GdTe3 (space group Cmcm) | r2SCAN+rVV10 | maximum local moment m_max 7.07 Bohr magnetons | J_s 0.00 T | spin polarization ratio at the Fermi energy (absolute value) 0.00 % | FM stabilisation energy against the most favourable competing order -4 meV per magnetic atom
La-Rh-Zn compound La₂Rh₂Zn₁₅ (space group No. 12), (001) facet | r2SCAN meta-GGA (remark: on (001), next to La and Zn) | r2SCAN activation energy for H₂ dissociation from the gas phase 0.08 eV | r2SCAN E_act for H₂_ads dissociation 0.24 eV | E_TS for H₂ dissociation in r2SCAN 0.08 eV | E_FS(H₂ dissociation, adjacent fragments, r²SCAN) -0.69 eV
VAl35As18P18 (space group Pm) | r2SCANh | formation energy per atom -0.69 eV atom⁻¹
SrCu4Zn8 (space group I4/mmm) | r2SCAN+rVV10 | average volume per atom 14.7 Å^3/atom
titanium rhodium tin antimonide Ti₄Rh₄SnSb₃ (space group No. 215) | r2SCAN meta-GGA | bulk modulus B 153 GPa
SrYIn (space group P63/mmc), (11-24) surface | r2SCAN meta-GGA | WF 2.96 eV
Pt3Cd (space group Pm-3m), (110) surface | r2SCAN meta-GGA | WF 4.85 eV
Cd₃Pt(H₂PO₃)₈·4H₂O (space group No. 1) | r2SCAN+rVV10 | shear modulus G 17 GPa | Young's modulus E 43 GPa
ordered MgSe₀.₅S₀.₅ (space group No. 115), Coᵢ center | the study of a defect (r2SCAN, against HSE06's band edges) | energy of formation of the defect with the Fermi energy at the gap centre, in the growth limit that favours it 1.56 eV | interstitial formation energy at mid-gap (elemental reference) 1.56 eV
Pb-Bi compound Pb₅Bi₄ (space group No. 12), (113̄) facet | r2SCAN+rVV10 | WF 3.93 eV
Tm13In2 (space group C2/m), (20-1) surface | r2SCAN meta-GGA | surface energy γ 1.12 J/m^2
YGeTe₃ (space group No. 11) | r2SCAN+rVV10 | formation energy per atom -0.75 eV atom⁻¹
lanthanum gadolinium oxide LaGdO₂ (space group No. 166) | HSE06 hybrid DFT | average volume per atom 15.9 Å^3/atom
MgCoGe₂O₆ (space group No. 15) | r2SCAN+U | maximum local moment m_max 2.61 Bohr magnetons | J_s 0.00 T | FM stabilisation energy against the most favourable competing order -2 meV per magnetic atom
CoRh2O4 (space group Fd-3m) | r2SCAN meta-GGA | calculated E_g (direct) 1.03 eV
layered perovskite Sr₂Nb₂O₇ (space group No. 36) | derived from HSE06, and from the study of self-trapping (r2SCAN, with the carrier's self-interaction removed), with any spin-orbit correction | calculated bandgap with any SOC correction, minus the depth of the electron polaron level 3.33 eV
γ-B, (112) facet | HSE06, as a correction to r2SCAN+rVV10 (remark: about 0.4 eV less on a face of like energy) | HSE06 ionization potential of the most stable surface 5.88 eV | electron affinity χ calculated with HSE06 3.67 eV
Ba₃YbTi₄(PO₄)₈ (space group No. 5), ISPIN = 1 | r2SCAN+U | average volume per atom 13.5 Å^3/atom
double perovskite Ba₂NiMoO₆ | r2SCAN+U, quasi-harmonic to first order | α_V/3 (300 K, r2SCAN+U) 10.7 ×10⁻⁶ K⁻¹ | average linear CTE (300–1000 K, r2SCAN+U) 11.9 ×10⁻⁶ K⁻¹ | r2SCAN+U Grüneisen parameter γ at room temperature 1.77 | thermal pressure coefficient (∂P/∂T)_V at room temperature (r2SCAN+U) 4.49 MPa/K
barium antimonide BaSb₂ (space group No. 11), (013) facet | r2SCAN+rVV10 | surface energy γ 0.59 J/m^2
SrPd2In5 (space group Immm), (100) surface | r2SCAN meta-GGA | WF 3.96 eV
La-Ag-Al compound LaAg₂Al₂ (space group No. 129) | r2SCAN meta-GGA | average volume per atom 21.3 Å^3/atom
Mg₁₆Cr₇N₂₄S (space group No. 6) | r2SCAN meta-GGA (remark: the magnetic order is undecided) | maximum local moment m_max 1.10 Bohr magnetons | J_s 0.17 T
Hf-Pd-Sn compound HfPd₉Sn₂ (space group No. 123) | r2SCAN meta-GGA | shear modulus G 72 GPa | Young's modulus E 189 GPa